Computed values

formula; symmetry; case; functional; remark; result
Hf2SrPbO6; No. 99; -; r²SCAN; doubtful; hole eff. mass (directional harmonic avg.) 1.664 mₑ
ordered Sc0.6Ga0.4N; No. 12; -1.5% biaxial strain in the (100) plane; GGA-PBEsol; -; "hole eff. mass (directional harmonic avg.) 0.443 mₑ; E_strain 6.811 meV per atom; average in-plane stress (tensile positive) -6.873 GPa"
SnSrO2; No. 160; -; GGA-PBE; -; hole eff. mass (directional harmonic avg.) 1.375 mₑ
PbGeO2; No. 129; -; r²SCAN; -; hole eff. mass (directional harmonic avg.) 1.231 mₑ
Hf2LaNaO6; No. 121; +2% biaxial strain in the (110) plane; r²SCAN; -; "hole eff. mass (directional harmonic avg.) 1.273 mₑ; average in-plane stress (tensile positive) 7.212 GPa"
HfAl2BaO6; No. 155; -; GGA-PBE; -; hole eff. mass (directional harmonic avg.) 1.084 mₑ
PaYO4; No. 141; -; r²SCAN; -; hole eff. mass (directional harmonic avg.) 1.118 mₑ
In2GaAl2Sb5; Cm; -3% biaxial strain in the (001) plane; rSCAN; -; "hole eff. mass (directional harmonic avg.) 0.128 mₑ; E_strain 16.92 meV per atom; average in-plane stress (tensile positive) -2.931 GPa"
InGa4P5; Imm2; +4.5% uniaxial strain along [100]; TASK; -; hole eff. mass (directional harmonic avg.) 0.236 mₑ
NiAs-type MgTe; P63/mmc; +1% biaxial strain in the (10-10) plane; BLYP; -; "hole eff. mass (directional harmonic avg.) 0.276 mₑ; E_strain 1.332 meV per atom; average in-plane stress (tensile positive) 0.748 GPa"
AgBiCl4; -; sheet, +2% uniaxial strain along a shortest lattice vector; GGA-PBEsol; doubtful; hole eff. mass (directional harmonic avg.) 1.340 mₑ
ordered W0.5Mo0.5Te2; -; 2D slab, +0.8% biaxial strain in its plane; PW91; -; "hole eff. mass (directional harmonic avg.) 0.520 mₑ; E_strain 1.283 meV per atom; mean in-plane stress (σ_xx + σ_yy)/2 (negative in compression) 0.808 N/m"